HSE06-D3(BJ)//r2SCAN+rVV10 gives the reaction Hf(hfac)* + 3 F* → Hf vacancy + HfF3(hfac)(g) at a top Hf atom (originally bonded to 6 F) on HfF$_{4}$ surface with (-111) orientation (in-plane supercell area: 1.78 nm2) (remark: not checked against measurements) an energy to desorb the etch product of 3.15 eV.